Simulation summary

Compound & Space group & Method & Result \\
\hline
Co12 Mn5 Y2 & R3̄m & r²SCAN+SOC & orbital moment of Y for c-axis magnetisation -0.016 μB; Y orbital moment for magnetization along the a axis -0.011 μB \\
Fr3CaMn2F9 & P-3m1 & r²SCAN+SOC & orbital moment of Mn for c-axis magnetisation 0.002 μB; Mn orbital moment for magnetization along the a axis 0.002 μB \\
Fe4 P2 Y1 & P4₂/mnm & r²SCAN+SOC & orbital moment of Y for c-axis magnetisation -0.016 μB; orbital moment of Fe for c-axis magnetisation 0.065 μB; orbital moment of P for c-axis magnetisation 0.002 μB; Y orbital moment for magnetization along the a axis -0.015 μB; Fe orbital moment for magnetization along the a axis 0.065 μB; P orbital moment for magnetization along the a axis 0.002 μB \\
Cu15 Mn2 Y2 & R3̄m & r²SCAN+SOC & orbital moment of Mn for c-axis magnetisation 0.009 μB; Mn orbital moment for magnetization along the a axis 0.010 μB \\
Co1 Fe2 Ni3 & Cmmm & r²SCAN+SOC & Fe orbital moment for magnetization along the a axis 0.053 μB; μ_orb of Fe (spins ∥ b) 0.052 μB \\
Ir1 Mn3 Te8 & R3̄m & r²SCAN+SOC & orbital moment of Mn for c-axis magnetisation 0.053 μB; Ir orbital moment for magnetization along the a axis 0.069 μB \\
Fe1 Mo2 Ni3 & P6₃/mmc & r²SCAN+SOC & orbital moment of Fe for c-axis magnetisation 0.048 μB; Fe orbital moment for magnetization along the a axis 0.050 μB \\
Cr1 Ir1 Ni1 Rh1 & Pmm2 & r²SCAN+SOC & orbital moment of Rh for c-axis magnetisation 0.045 μB; orbital moment of Ir for c-axis magnetisation 0.124 μB \\
CaCrO3 & C2/c & r²SCAN+SOC & orbital moment μ_L of Cr for spins parallel to [1 0 0.45] -0.033 μB; μ_orb of Cr (spins ∥ b) -0.027 μB \\
Ba1 Ca2 F8 V1 & P2/m & r²SCAN+SOC & orbital moment μ_L of V for spins parallel to [1 0 −0.27] -0.032 μB \\
Cs3 Gd1 O8 V2 & P3̄m1 & r²SCAN+SOC & orbital moment of Gd for c-axis magnetisation 0.016 μB; Gd orbital moment for magnetization along the a axis 0.016 μB \\
Co3 Fe4 Ir1 & P4/mmm & r²SCAN+SOC & orbital moment of Fe for c-axis magnetisation 0.073 μB; orbital moment of Ir for c-axis magnetisation 0.116 μB; Fe orbital moment for magnetization along the a axis 0.073 μB; Ir orbital moment for magnetization along the a axis 0.116 μB \\
Ga2 Pd9 V1 & P4/mmm & r²SCAN+SOC & orbital moment of V for c-axis magnetisation 0.014 μB; V orbital moment for magnetization along the a axis 0.012 μB \\
LiMnSnS4 & Imma & r²SCAN+SOC & orbital moment of Mn for c-axis magnetisation -0.003 μB; μ_orb of Mn (spins ∥ b) 0.005 μB \\
Gd1 K1 Se1 Te1 & R3m & r²SCAN+SOC & μ_orb of Gd (spins ∥ b) 0.019 μB \\
C4 Fe5 Sc2 & Fmmm & r²SCAN+SOC & μ_orb of Sc (spins ∥ b) -0.007 μB \\